First-principles data

At the rVV10 level, monoclinic BiSbS2Te (space group Cm) shows an enthalpy of formation of -0.35 eV/atom.

According to HISS, hexagonal Sc2CAs (space group P6_3/mmc) has a computed Eg of 0.00 eV.